DFT results

OH-terminated amorphous HfO₂ (6.7 OH nm⁻²), reaction O-H* + Y(MeCp)3 → O-Y(MeCp)2* + MeCpH (Y(MeCp)3 = tris(methylcyclopentadienyl)yttrium) at a full inhibitor layer of butanethiol (bound by BuSH + OH* → C4H9S* + H2O; 3.3 per nm²), 1.19 nm² supercell, gas pressure 10 Pa | transition-state theory on r²SCAN+rVV10 (remark: not checked against measurements; a spectator ligand has slipped on or left its metal; a surface atom is drawn up, over an unknown barrier; an unconfirmed saddle; crowded by its periodic images; one patch of a glass that a learned potential made; the separated products may be too high; with estimated vibrations) | log10 of the net rate per site in s⁻¹, ignoring competing reactions (150 °C): -17.9 | log10 of the net rate per site in s⁻¹, ignoring competing reactions (250 °C): -15.1 | log10 of the net rate per site in s⁻¹, ignoring competing reactions (350 °C): -13.2